Calculated properties

At the DFT (r2SCAN) level, Ca2AlF7 (space group Pnma) shows a net spin moment of 0.00 Bohr magnetons per atom. According to DFT (r2SCAN), NbW4 (space group R-3m) has a second-largest principal plasma energy ħω_p as a fraction of the largest of 0.99, a planar-surface αs of 37 %, a luminous transmittance in daylight (10 nm film) of 19 %, a Q_LSP (−ε′/ε″) at 350 nm of 0.00, a reflectance R at λ = 350 nm of 50 % and a reflectance contrast between polarisations at 350 nm of 0 points. At the phonons alone in r2SCAN, at 300 K level, TiRhZn (space group P-3m1) shows an electron MFP at 300 K (r²SCAN, incl. SOC correction if any) of 5.1 nm and an electron-phonon resistivity ρe-ph at T = 300 K of 42.90 μΩ-cm. According to DFT (r2SCAN), GaAl2N3 (space group Cmc21) has a shear modulus of 126 GPa and a Young's modulus of 314 GPa.